With ωB97M-V/SMD//B3LYP-D4, we obtain for the oxidation of the Si–H bond in the silicon cluster model SiH(SiH3)2–H by HO2⁻ in aqueous solution (2 further explicit waters, etchant at 1 mol/L, multistep oxidation) (remark: this method missed its lab check) a complexation free energy at 25 °C (reactant complex minus separated reactants) of 28.2 kJ/mol, a relative Gibbs energy of TS1 (Si-O formation, 25 °C, separated reactants taken as zero) of 31.9 kJ/mol, a ΔG_IM relative to the sum of the isolated reactants (adduct intermediate, T = 25 °C) of 26.6 kJ/mol and a ΔG of the product complex vs. separated reactants (25 °C) of -408.9 kJ/mol.

With HSE06 on r²SCAN geometries, we obtain for an O atom (bonded to 2 Ga and 1 Zn; 2.48 Å from the defect) at an O vacancy (charge +2; the missing O was bonded to 2 Ga and 1 Zn; nearest metals Ga at 1.6 Å, Ga at 2.4 Å, Zn at 2.7 Å, Ga at 3.0 Å and Ga at 3.5 Å) in amorphous In-Ga-Zn-O (In:Ga:Zn = 1:4:1) (remark: such values missed their lab check; a learned potential made the glass; includes a lasting rearrangement of the glass) a ¹⁷O quadrupolar coupling constant C_Q of 6.62 MHz.

Calculations on the recoil ejection of F from the surface of MoS2 monolayer after addition of F at an areal density of 1.4 per square nanometre (kick along the outward normal to the F atom, which has 1 F-S bond to the surface and is outermost, 1.40 nm² cell at 0 K, one trajectory after a recoil of 2.715 eV) with r²SCAN molecular dynamics yield a ΔE_pot(t = 10.26 fs) of 0.65 eV, a ΔE_pot(t = 23.44 fs) of 1.44 eV, a ΔE_pot(t = 40.62 fs) of 1.77 eV, a ΔE_pot(t = 60.23 fs) of 1.93 eV and a ΔE_pot(t = 79.84 fs) of 2.06 eV.

Calculations on H(ads) on Rh(211) predosed with O to 5.6 atoms per nm² (1.07 nm² cell) with optB88-vdW//rev-vdW-DF2 (remark: the same calculation in rev-vdW-DF2 missed its lab check on clean surfaces; the search may have missed a lower arrangement of the layer) yield a formation energy relative to H2(g) of -0.37 eV and a change in adsorbate binding energy from the clean surface (positive = weakened, negative = strengthened) of 0.15 eV.

Calculations on a Ga atom (bonded to 4 O at 1.84 to 1.96 Å) in amorphous In-Ga-Zn-O (In:Ga:Zn = 3:2:1) (defect-free, quenched sample 6) with r2SCAN (remark: such values missed their lab check; a learned potential made the glass) yield a ⁷¹Ga quadrupole coupling constant (C_Q) of -21.2 MHz and an EFG asymmetry parameter η of 0.82.

Calculations on an O atom (bonded to 1 Ga and 3 Zn; 3.57 Å from the defect) at interstitial H (charge +1; as a hydroxyl; nearest metals Zn at 2.3 Å, Ga at 2.6 Å, Ga at 2.7 Å, In at 2.9 Å and Zn at 2.9 Å) in amorphous In-Ga-Zn-O (In:Ga:Zn = 1:1:4) with LAK on r²SCAN geometries (remark: such values missed their lab check; a learned potential made the glass; the sign means little, as η is near 1) yield a ¹⁷O quadrupolar coupling constant C_Q of 3.32 MHz.

With transition-state theory on RPBE//r²SCAN+rVV10, we obtain for the reaction N-GaCl2* + NH3 → N-GaCl(NH2)* + HCl (co-reactant's ligand exchange; following N-H* + GaCl3 → N-GaCl2* + HCl; the grafted Ga is bonded to one N and one NH2 of the surface) on GaN(10-10) with every surface Ga capped by one NH2 and every surface N by one H (0.99 nm² cell) (remark: r2SCAN+rVV10 missed its lab check on barriers; a higher saddle may lie on the way; the products lie above the transition state) a log10 of the barrier-crossing rate in s⁻¹ per vacant site from the gas phase at 100 °C and 1 Torr of -9.7, a log10 of the barrier-crossing rate in s⁻¹ per vacant site from the gas phase at 200 °C and 1 Torr of -7.3, a log10 of the barrier-crossing rate in s⁻¹ per vacant site from the gas phase at 300 °C and 1 Torr of -5.7 and a log10 of the barrier-crossing rate in s⁻¹ per vacant site from the gas phase at 400 °C and 1 Torr of -4.6.

With RPBE on rescaled r²SCAN geometries, we obtain for interstitial Br in CoSi (P213) (most stable site, Br next to 3 Co and 3 Si, host Co displaced off the lattice sites, Br taken from HBr with release of H2) (remark: not checked against measurements; the small cell strains the interstitial, raising its energy) a solution energy E_sol excluding zero-point energy of 10.73 eV and a ΔE_sol (with r2SCAN ZPE correction) of 10.75 eV.

With B3LYP-D4/C-PCM, we obtain for the transition state in the aqueous cleavage of the Ge-Si bond of GeH3-SiH3 (a cluster model of SiGe) by HF with H3O⁺ (3 further explicit waters, etchant at 1 mol/L, its parts already together, direct path with no adduct; at this point: Ge-F forms, Ge-Si breaks and 3 H transfers) a Ge-Si bond distance (bond to the leaving group) of 3.032 Å, an imaginary frequency magnitude of 672 1/cm, an interatomic distance r(Ge-F) for the developing bond of 1.929 Å and an angle between the incoming and leaving groups at the reaction center of 165 degrees.

Calculations on Si–O bond cleavage in the silicon oxynitride cluster model Si(OH)3-OSi(NH2)3 by H3PO4 in aqueous solution (3 further explicit waters, etchant at 1 mol/L, associative path) with B3LYP-D4/C-PCM (remark: this method missed its lab check) yield a Gibbs free energy rise ΔG (25 °C, between the two barrier-defining points of ωB97M-V) of 75.4 kJ/mol.

With r2SCAN, we obtain for vanadium hopping between interstitial positions in RuSi (ruthenium silicide) (Pm-3m) (remark: not checked against measurements; a lower path may be missing) a migration barrier in all three dimensions of 0.72 eV, a solution energy at the highest saddle point, relative to bulk V of 7.25 eV and an E_m for the direct interstitial mechanism, solute never residing on a host site of 0.32 eV.

Calculations on Se on P's site at the P core of the 90° Shockley partial in InP (indium phosphide) (F-43m) (Burgers vector 1/6⟨112⟩, line along ⟨110⟩, glide plane (111), core structure: glide set, with the double-period reconstruction, one defect per 16.7 Å of line) with HSE06 on r²SCAN geometries (remark: not checked against measurements) yield a most stable charge state at the dislocation core with the Fermi level at mid-gap of 1 e and an equilibrium charge state q in the bulk for E_F = E_VBM + E_g/2 of 1 e.

Calculations on anatase-phase TiO2 (space group I41/amd) with 6.25% of the Ti atoms replaced by Sb (1.8×10²¹ cm⁻³) (periodic array of neutral dopants, at the undoped r2SCAN lattice, no spin-orbit coupling) with r2SCAN (remark: not checked against measurements) yield a VBM energy of the doped crystal relative to the pristine VBM, after alignment at the host cores of -0.128 eV, a spectral weight retained by the valence band edge of 98 %, a Sb character of the VBM of 0.3 %, a ΔE_CBM (doped minus undoped, host cores aligned) of 0.100 eV, a spectral weight P_Km(k) of the conduction band edge state of 89 % and a proportion of the CBM wavefunction residing on Sb of 0.1 %.

Calculations on an O atom (bonded to 1 In and 2 Ga; 2.56 Å from the defect) at an O vacancy holding one H (charge -1; as H on metal; the missing O was bonded to 1 In and 2 Ga; nearest metals Ga at 1.6 Å, In at 1.7 Å, Ga at 2.1 Å, Ga at 3.2 Å and Ga at 3.8 Å) in In-Ga-O in the amorphous phase (In:Ga at. ratio 1:2) with r2SCAN (remark: not checked against measurements; a learned potential made the glass; metals trap two of the electrons, and in HSE06 such forms are almost never as stable as charge +1; without the cell's charged background, about 0.2 eV higher per unit of positive charge; with the core hole its sign may differ) yield an initial-state ΔBE(O 1s) vs. the O mean in the defect-free film of -0.38 eV and an O 1s BE shift (initial state only, same atom, defective minus pristine) of -0.23 eV.

With r²SCAN+rVV10, we obtain for the reaction O-ZnMe* + O3 → O-Zn(OOOMe)* (oxidant's insertion; following O-H* + ZnMe2 → O-ZnMe* + CH4; the grafted Zn is bonded to one O of the surface) on low-cristobalite SiO2(101) with 4.9 single silanol groups per square nanometre (1.63 nm² cell) a transition-state interatomic distance of the Zn–O bond made in the reaction of 1.96 Å, a transition-state interatomic distance of the C–O bond made in the reaction of 2.41 Å, a d(Zn–C) at the TS (bond cleaved) of 2.47 Å and a lower bound on the imaginary frequency of the transition state of 168 1/cm.

With HSE06, we obtain for a pair made of substitutional barium on the hafnium site and interstitial fluorine (Ba_Hf–F_i) in m-HfO2 (charge 0, spin 1/2, about C1 symmetry) (remark: a lower, rearranged state exists) a total net spin on barium atoms of 0.04 electrons, a total net spin on fluorine atoms of 0.00 electrons, a total net spin on hafnium atoms of -0.03 electrons and a total net spin on oxygen atoms of 0.99 electrons.

With harmonic transition-state theory on optB88-vdW//rev-vdW-DF2, we obtain for the reaction HCl* → Cl* + H* on Al/Cu-terminated η2-CuAl(001) (axes b < c < a) (remark: the same calculation in rev-vdW-DF2 missed its lab check on barriers) a log10 of the forward rate constant in s⁻¹ at 200 °C of 12.2, a log10 of the forward rate constant in s⁻¹ at 300 °C of 12.2, a log10 of the forward rate constant in s⁻¹ at 400 °C of 12.2, a log10(k_rev/s⁻¹) at 300 °C, per site at unit coverages of -3.1 and a log10 γ at 300 °C, γ = reaction probability per gas-surface collision of -0.1.

Calculations on the gas-phase protolysis Al(C2H5)(OH)2 + H2O → Al(OH)3 + C2H6 with ωB97X-D3(BJ) yield a R_Al–C (reacting bond in reactant 1) of 1.94 Å, a MBO(Al–C) for the reacting bond in the first reactant of 1.05, a Hirshfeld charge of Al in the first reactant of 0.65 e, an internuclear distance of the reacting H–O bond in the second reactant of 0.96 Å and a Mayer bond order (MBO) of the reactive H–O bond in the second reactant of 1.00.

With harmonic transition-state theory on r²SCAN+rVV10//rev-vdW-DF2, we obtain for the decomposition of SiCl4* to SiCl3* + Cl* over silicon-terminated CoSi2(111) with preadsorbed cobalt (5.4 atoms/nm²) (1.12 nm² cell) (remark: the same calculation in rev-vdW-DF2 missed its lab check on clean surfaces' barriers; may include the slab's own magnetism; the program warned about an electronic state; the saddle is mainly another motion than the bond's breaking; may be too fast, as any rise to the separated fragments isn't counted) a log10 of the forward rate constant in s⁻¹ at 200 °C of 10.2, a log10 of the forward rate constant in s⁻¹ at 300 °C of 10.6, a log10 of the forward rate constant in s⁻¹ at 400 °C of 10.9 and a log10 γ at 300 °C, γ = reaction probability per gas-surface collision of 0.0.

Calculations on a Zn atom (bonded to 4 O; 3.61 Å from the defect) at an O vacancy holding one H (charge +1; as H on metal; the missing O was bonded to 1 Ga and 3 Zn; nearest metals Zn at 1.6 Å, Ga at 2.3 Å, Zn at 2.5 Å, Ga at 3.0 Å and Zn at 3.2 Å) in amorphous In-Ga-Zn oxide (In:Ga:Zn = 1:3:6) with r2SCAN (remark: such values missed their lab check; a learned potential made the glass; the sign means little, as η is near 1) yield a C_Q (e²qQ/h) of ⁶⁷Zn of 14.8 MHz and an EFG asymmetry parameter η of 0.93.

Calculations on the removal of one surface atom as IrO2(g) on initially bare Ir(111), after adsorbing 7.9 O per nm² (0.76 nm² cell) with rev-vdW-DF2//r²SCAN+rVV10 (remark: not checked against measurements; an upper bound) yield an energy of removal at the most favourable site found, using surface ligands where any are needed of 5.74 eV.

With HSE06 on r²SCAN geometries, we obtain for an O atom (bonded to 1 Ga and 2 Zn at 1.82 to 1.94 Å) in Ga-Zn-O in the amorphous phase (Ga:Zn at. ratio 1:2) (defect-free, quenched sample 6) (remark: such values missed their lab check; a learned potential made the glass) a ¹⁷O quadrupolar coupling constant C_Q of 4.86 MHz.

With r2SCAN, we obtain for Ar migration by the interstitial mechanism in TaC (Fm-3m) (at rest Ar takes a site of C and pushes that atom out, at the highest saddle for diffusion in three dimensions, Ar next to 4 C and 4 Ta) (remark: rough, from a coarse k-mesh) a V_rel of 24.6 Å3.

Calculations on the reaction Zn(C2H5)2* → Zn(C2H5)* + C2H5* on Ru(0001) precovered with 3.1 Me-amd per nm² (1.59 nm² cell, Me-amd: N,N'-dimethylacetamidinate) with rev-vdW-DF2 (remark: this method missed its lab check on clean surfaces' barriers; the clean surface's cell may differ in width; the clean surface's value is doubtful) yield a change in transition-state energy from the clean surface, with both energies relative to the gas of 0.56 eV.